We ran DFT (r2SCAN) on an In atom (bonded to 6 O at 2.07 to 2.34 Å) in InGaZnO₄ with an amorphous structure (defect-free, quenched sample 2) (remark: such values missed their lab check, which had only other elements; a learned potential made the glass) and found that its indium-115 quadrupolar coupling C_Q is 196 MHz and its EFG tensor asymmetry is 0.45.